DFT results

DFT-PBEsol run on BiGaO3 (Pcca), +2.4% uniaxial strain along [001], other dimensions held (remark: without LO-TO splitting) finished: highest zone-center phonon frequency = 695 cm⁻¹
DFT-r2SCAN run on PbRb2Se2O8 (R-3m), lattice parameters set to K2PbSe2O8 values (remark: without LO-TO splitting) finished: highest zone-center phonon frequency = 921 cm⁻¹
DFT-PBEsol run on zirconium nitride (P-62m) (remark: without LO-TO splitting) finished: highest zone-center phonon frequency = 677 cm⁻¹
DFT-r2SCAN run on SnSc2CaO6 (R3) (remark: without LO-TO splitting) finished: highest zone-center phonon frequency = 659 cm⁻¹
DFT-HSE06 run on PbZn3SSe3 (Cm), on the lattice of HgZn3SSe3 (remark: without LO-TO splitting) finished: highest zone-center phonon frequency = 331 cm⁻¹
DFT-PBEsol run on tantalum carbide (Cmcm), lattice parameters set to TaB values (remark: without LO-TO splitting) finished: highest zone-center phonon frequency = 571 cm⁻¹
DFT-PBEsol run on Bi2Sr2S7 (Imma) (remark: without LO-TO splitting) finished: highest zone-center phonon frequency = 290 cm⁻¹
BEEF-vdW run on CaSrSb (I4/mmm), 4 GPa (remark: without LO-TO splitting) finished: highest zone-center phonon frequency = 224 cm⁻¹